Simulation summary

When a large island, one atomic layer thick, on the (111) facet of Rh [Fm-3m] (unreconstructed surface, 2D Wulff shape, T = 0 K, steps included: close-packed A-type (square microfacet), close-packed B-type (triangular microfacet), open along [11-2]) is calculated with RPBE on rescaled PBEsol geometries (remark: the same calculation in r2SCAN+rVV10 missed its lab check), the greatest island width divided by narrowest island width is 1.15, the total A-step length normalized to the island perimeter is 42 %, the island perimeter fraction L_B/L_total of B steps is 58 % and the open [11-2] step share of the island perimeter is 0.0 %.
We ran RPBE on rescaled PBEsol geometries on a large island, one atomic layer thick, on the (110) facet of W [Im-3m] (non-reconstructed, 0 K Wulff shape, step directions considered: [1-10], [1-11] and [001]) (remark: the same calculation in r2SCAN+rVV10 missed its lab check) and found that its greatest island width divided by narrowest island width is 1.50, its fraction of the island perimeter made up of steps along [1-10] is 5 %, its fraction of the island perimeter made up of steps along [1-11] is 86 % and its fraction of the island perimeter made up of steps along [001] is 9 %.
When a large island, one atomic layer thick, on the (110) facet of Ta [Im-3m] (non-reconstructed, 0 K Wulff shape, step directions considered: [1-10], [1-11] and [001]) is calculated with r2SCAN+rVV10 on rescaled PBEsol geometries (remark: this method missed its lab check; run without spin, though a magnetic state lies lower), the greatest island width divided by narrowest island width is 1.51, the fraction of the island perimeter made up of steps along [1-10] is 15 %, the fraction of the island perimeter made up of steps along [1-11] is 39 % and the fraction of the island perimeter made up of steps along [001] is 46 %.
We ran PBEsol on a large island, one atomic layer thick, on the (211) facet of Mo [Im-3m] (unreconstructed, Wulff shape at 0 K from the step along [-111], the step along [01-1] (that of faces tilted towards (111)) and the step along [0-11] (that of faces tilted towards (100))) (remark: the same calculation in r2SCAN+rVV10 missed its lab check; not converged with the slab's thickness or the k-mesh) and found that its greatest island width divided by narrowest island width is 1.65, its fraction of the island perimeter made up of steps along [-111] is 57 %, its [01-1] step share of the island perimeter (step type of faces miscut towards (111)) is 22 % and its [0-11] step share of the island perimeter (step type of faces miscut towards (100)) is 22 %.